{"formula": "bismuth nickelate (BiNiO3)", "sg": "R3, rhombohedral", "xc": "r²SCAN+U", "E_form [eV atom⁻¹]": -1.18}
{"formula": "Ag2MgGeSe4", "sg": "I-4, tetragonal", "case": "n-type carriers", "xc": "HSE06 with spin–orbit coupling", "Seebeck coefficient S at T = 900 K and doping concentration 1e+18 cm⁻³ [μV K⁻¹]": -411, "Seebeck coefficient S at T = 900 K and doping concentration 1e+19 cm⁻³ [μV K⁻¹]": -223, "Seebeck coefficient S at T = 900 K and doping concentration 1e+20 cm⁻³ [μV K⁻¹]": -101}
{"formula": "BiSbTe", "sg": "Pnma, orthorhombic", "xc": "HSE06 with spin–orbit coupling", "conductivity-to-relaxation-time ratio (undoped, c direction, 300 K) [×10¹⁸ per Ω m s]": 2.0, "conductivity-to-relaxation-time ratio (undoped, c direction, 600 K) [×10¹⁸ per Ω m s]": 4.3, "conductivity-to-relaxation-time ratio (undoped, c direction, 900 K) [×10¹⁸ per Ω m s]": 7.0}
{"formula": "K2MnV2O7", "sg": "P-42_1m, tetragonal", "xc": "r²SCAN+U and HSE06", "elastic modulus c11 [GPa]": 73.5, "elastic modulus c12 [GPa]": 39.6, "elastic modulus c13 [GPa]": 26.1, "elastic modulus c33 [GPa]": 42.5, "elastic modulus c44 [GPa]": 15.1, "elastic modulus c66 [GPa]": 22.2}
{"formula": "MgGaAlSe4", "sg": "I-4, tetragonal", "xc": "r²SCAN+rVV10", "energy above hull (E_hull) [meV/atom]": 1, "cohesive energy [eV atom⁻¹]": 3.81, "crystal density [g/cc]": 4.13}
{"formula": "In2HfS3", "sg": "P2_1/m, monoclinic", "xc": "HSE06 with spin–orbit coupling", "intrinsic conductivity normalised by the scattering time τ along the axis of highest σ at 300 K [×10¹⁸ per Ω m s]": 0.58, "intrinsic conductivity normalised by the scattering time τ along the axis of highest σ at 600 K [×10¹⁸ per Ω m s]": 3.8, "intrinsic conductivity normalised by the scattering time τ along the axis of highest σ at 900 K [×10¹⁸ per Ω m s]": 8.7, "electrical conductivity divided by relaxation time (undoped, second-best conducting axis, 300 K) [×10¹⁸ per Ω m s]": 0.39, "electrical conductivity divided by relaxation time (undoped, second-best conducting axis, 600 K) [×10¹⁸ per Ω m s]": 2.7, "electrical conductivity divided by relaxation time (undoped, second-best conducting axis, 900 K) [×10¹⁸ per Ω m s]": 6.5}
{"formula": "BaAl2Si2", "sg": "I4/mmm, tetragonal", "xc": "r²SCAN", "ħω_p [eV]": 2.9, "Fermi velocity vF (rms) [×10⁶ m/s]": 0.64, "N_↑(EF) + N_↓(EF) [per eV per atom]": 0.19, "dimensionless electron–phonon coupling (EPC) strength λ": 0.25, "transport electron-phonon coupling constant": 0.27, "phonon energy at which the cumulative transport electron-phonon coupling reaches half its total [meV]": 16}
{"formula": "Ag5(PO4)Te", "sg": "P4/nmm, tetragonal", "xc": "r²SCAN", "energy above hull (E_hull) [meV/atom]": 0.0, "cohesive energy [eV atom⁻¹]": 3.83, "crystal density [g/cc]": 7.02, "formation energy per atom including spin-orbit coupling [eV atom⁻¹]": -0.970}
{"formula": "SrGe(PO4)2", "sg": "C2/m, monoclinic", "case": "holes", "xc": "r²SCAN with spin–orbit coupling", "Seebeck coefficient S at T = 900 K and doping concentration 1e+18 cm⁻³ [μV K⁻¹]": 787, "Seebeck coefficient S at T = 900 K and doping concentration 1e+19 cm⁻³ [μV K⁻¹]": 588, "Seebeck coefficient S at T = 900 K and doping concentration 1e+20 cm⁻³ [μV K⁻¹]": 390, "Seebeck coefficient S at T = 900 K and doping concentration 1e+21 cm⁻³ [μV K⁻¹]": 194}
{"formula": "BaVN2", "sg": "Cmce", "xc": "r²SCAN with spin–orbit coupling", "remark": "The undoped crystal's own electrons and holes change the coefficient by 10 μV/K or more up to 10¹⁸ per cm³ at 300 K, up to 10²⁰ at 600 K and up to 10²¹ at 900 K, and the second set's often at heavier doping and lower temperature too. Those values, of which some even have their sign reversed, hang on the gap, and on giving electrons and holes the same relaxation time. r2SCAN usually makes a gap too narrow", "conductivity-to-relaxation-time ratio (undoped, c direction, 300 K) [×10¹⁸ per Ω m s]": 0.0057, "conductivity-to-relaxation-time ratio (undoped, c direction, 600 K) [×10¹⁸ per Ω m s]": 0.29, "conductivity-to-relaxation-time ratio (undoped, c direction, 900 K) [×10¹⁸ per Ω m s]": 1.2}
{"formula": "cesium octahydrotriborate (CsB3H8)", "sg": "Cmcm, orthorhombic", "xc": "r²SCAN", "phonon contribution to the Helmholtz free energy (T = 50 K) [meV/atom]": 193, "phonon contribution to the Helmholtz free energy (T = 100 K) [meV/atom]": 191, "phonon contribution to the Helmholtz free energy (T = 200 K) [meV/atom]": 183, "phonon contribution to the Helmholtz free energy (T = 298 K) [meV/atom]": 171, "phonon contribution to the Helmholtz free energy (T = 600 K) [meV/atom]": 114, "phonon contribution to the Helmholtz free energy (T = 1000 K) [meV/atom]": 0.0}
{"formula": "Ba5Gd8Zn4O21", "sg": "I4/m, tetragonal", "xc": "r²SCAN", "rms displacement of O along c at 298 K [Å]": 0.089, "rms displacement of O perpendicular to c at 298 K [Å]": 0.088}
{"formula": "AgPdAuF6", "sg": "P42nm", "xc": "r²SCAN with spin–orbit coupling", "remark": "The undoped crystal's own electrons and holes change the coefficient by 10 μV/K or more up to 10¹⁸ per cm³ at 300 K, up to 10²⁰ at 600 K and up to 10²¹ at 900 K, and the second set's often at heavier doping and lower temperature too. Those values, of which some even have their sign reversed, hang on the gap, and on giving electrons and holes the same relaxation time. r2SCAN usually makes a gap too narrow. HSE06 gives these bands a gap of 1.04 eV; The holes are so heavy that they may hop rather than move in bands, which the calculation assumes", "Seebeck coefficient Sa of the undoped material at 300 K [μV K⁻¹]": -557, "Seebeck coefficient Sa of the undoped material at 600 K [μV K⁻¹]": -371, "Seebeck coefficient Sa of the undoped material at 900 K [μV K⁻¹]": -285, "Seebeck coefficient along c at zero doping and T = 300 K [μV K⁻¹]": -303, "Seebeck coefficient along c at zero doping and T = 600 K [μV K⁻¹]": 98, "Seebeck coefficient along c at zero doping and T = 900 K [μV K⁻¹]": 181}
{"formula": "ZnVO3", "sg": "Cmcm, orthorhombic", "xc": "r²SCAN+U", "constant-volume specific heat capacity at 298 K [kJ/(kg K)]": 0.570}
{"formula": "lanthanum tantalate (LaTaO4)", "sg": "Cmc2_1, orthorhombic", "xc": "r²SCAN", "refractive index for light polarized along the a axis": 2.202, "refractive index nb (E ∥ b)": 2.139, "n (E ∥ c)": 2.154}
{"formula": "CBBF (CsBe2(BO3)F2)", "sg": "R32, rhombohedral", "xc": "r²SCAN", "dNN(B–O) [Å]": 1.37, "dNN(Be–F) [Å]": 1.53, "dNN(Cs–F) [Å]": 2.97}
{"formula": "CuAu2PS4", "sg": "P1, triclinic", "case": "T = 300 K", "xc": "r²SCAN", "median mean free path (MFP) of heat-conducting phonons [nm]": 30, "median velocity of the phonons responsible for heat conduction [km/s]": 1.6, "τ_median of heat-conducting phonons [ps]": 16}
{"formula": "ScCrO4", "sg": "Fddd, orthorhombic", "xc": "r²SCAN+U", "remark": "may be too low, without LO-TO splitting", "upper limit of the phonon spectrum [1/cm]": 957}
{"formula": "In2GaVO6", "sg": "R3, rhombohedral", "case": "T = 300 K", "xc": "r²SCAN+U", "κL along a [W m-1 K-1]": 6.7, "b-direction phonon thermal conductivity kph [W m-1 K-1]": 6.7, "κL along c [W m-1 K-1]": 7.5}
{"formula": "LiHoSe2", "sg": "R-3m, rhombohedral", "xc": "r²SCAN", "remark": "without LO-TO splitting", "ω_max(Γ) [1/cm]": 250}
{"formula": "NbNiP2", "sg": "Pnma, orthorhombic", "xc": "r²SCAN", "plasma frequency along the a axis [eV]": 3.0, "Drude plasma frequency along b [eV]": 2.7, "ħω_p,c [eV]": 2.4}
{"formula": "Mg3In2S6", "sg": "R3, rhombohedral", "case": "holes", "xc": "HSE06 with spin–orbit coupling", "Seebeck coefficient S at T = 300 K and doping concentration 1e+18 cm⁻³ [μV K⁻¹]": 604, "Seebeck coefficient S at T = 300 K and doping concentration 1e+19 cm⁻³ [μV K⁻¹]": 407, "Seebeck coefficient S at T = 300 K and doping concentration 1e+20 cm⁻³ [μV K⁻¹]": 217, "Seebeck coefficient S at T = 300 K and doping concentration 1e+21 cm⁻³ [μV K⁻¹]": 73}
{"formula": "K6Si2O7", "sg": "P21/c", "case": "electrons", "xc": "HSE06 with spin–orbit coupling", "Seebeck coefficient S at T = 300 K and doping concentration 1e+18 cm⁻³ [μV K⁻¹]": -400, "Seebeck coefficient S at T = 300 K and doping concentration 1e+19 cm⁻³ [μV K⁻¹]": -210, "Seebeck coefficient S at T = 300 K and doping concentration 1e+20 cm⁻³ [μV K⁻¹]": -66}
{"formula": "AgCuCdSiSe4", "sg": "I-4, tetragonal", "case": "holes", "xc": "r²SCAN with spin–orbit coupling", "remark": "The undoped crystal's own electrons and holes change the coefficient by 10 μV/K or more up to 10¹⁸ per cm³ at 600 K and up to 10¹⁹ at 900 K, and the second set's often at heavier doping and lower temperature too. Those values, of which some even have their sign reversed, hang on the gap, and on giving electrons and holes the same relaxation time. r2SCAN usually makes a gap too narrow. HSE06 gives these bands a gap of 1.32 eV", "maximum S²σ/τ at 300 K [×10¹⁰ W/(m K² s)]": 21, "maximum S²σ/τ at 600 K [×10¹⁰ W/(m K² s)]": 49, "maximum S²σ/τ at 900 K [×10¹⁰ W/(m K² s)]": 63}